| Formula | Symmetry | Case | Functional | Result |
|---|---|---|---|---|
| RuCu4Ni4 | I4/mmm | - | HSE06 | calculated energy band gap 0.00 eV |
| (10-10)-oriented Mg2Tl surface | P-62m | 21.1 Å film | r2SCAN | surface energy 0.63 J m⁻² |
| (100)-oriented Zr4NS surface | I4_1md | 7.9 Å film | LDA | WF 3.57 eV |
| Ti3CuGa3 | C2/m | - | PBEsol | Debye characteristic temperature from elastic data 425.8 K |